DFT results

At the DD-r2SCANH level, MgCN2 in P63/mmc shows a calculated direct band gap of 6.967 eV.
At the r²SCAN level, HfZrZn in P6$_3$/mmc (in the unit cell of HfZrAl) shows a density of states N(E) averaged over approximately E$_F$ ± 0.2 eV of 1.228 states/eV per atom, a free-carrier plasma energy averaged over all directions of 3.793 eV, a free-carrier plasma energy in the ab plane of 3.317 eV, an ω$_p$ ∥ c of 4.599 eV, a directionally averaged resistivity–mean free path product of 11.12 10⁻¹⁶ Ω m² and a ρ$_{0λ}$ within the basal plane of 13.97 10⁻¹⁶ Ω m².
At the PBEsol level, vacancy-ordered double perovskite Rb$_2$SnCl$_6$ in Fm$\bar{3}$m (uniaxial [001] strain of +2%) shows a mean clamped-ion dielectric constant of 2.941 and a mean long-wavelength refractive index of 1.715. In the lab, unstrained Rb2SnCl6 (Fm-3m) shows a refractive index of 1.658 (at 589 nm).
According to rVV10, Ti$_2$W$_3$S$_4$Se$_6$ in P3m1 has an E$_{form}$ of -0.7 eV per atom.
According to SevenNet-0 (machine-learned potential), Ti$_3$W$_2$ in R$\bar{3}$m has an E$_{form}$ of -0.2 eV per atom.
According to r²SCAN, Na2CuSbS4 in I-42m has a lowest zone-centre optic mode frequency (negative when imaginary) of 72.93 1/cm.
According to HSE06, Sc$_3$Sb$_2$S in Immm has an E$_{form}$ of -1.4 eV per atom.
At the r2SCAN+rVV10 level, BaAuGe in P6$_3$/mmc shows a density of states N(E) averaged over approximately E$_F$ ± 0.2 eV of 0.782 states/eV per atom.
According to HSE06, GaAlB$_2$N$_4$ in R3m has a calculated band-gap energy of 4.0 eV.
At the PBEsol level, Rb$_2$H$_4$SeSI$_2$ in Pmm2 shows an effective mass of electrons of 0.37 m_0.
At the LAK level, Pb$_3$SnTe$_4$ in C2/m shows a V/N of 37 Å³ per atom.
According to PBEsol, ordered GaP$_{0.5}$As$_{0.5}$ in P3m1 (+1% biaxial strain parallel to (0001), zero out-of-plane strain) has an E(ε) − E(0) of 2.086 meV per atom and a mean biaxial stress (tension positive) of 1.859 GPa.
At the MS-PBEl level, HfTiZn in P4/nmm shows an E$_{form}$ of 0.0 eV per atom.
According to GAM, NbZr2TiN4 in Pmm2 has a V/N of 11 Å³ per atom.
At the PBEsol level, Al8P5Sb3 in Pm shows a lowest zone-centre optic mode frequency (negative when imaginary) of 32.77 1/cm.
At the r²SCAN level, Zn$_2$SnO$_4$ in Cmmm shows an E$_{form}$ of -1.7 eV per atom.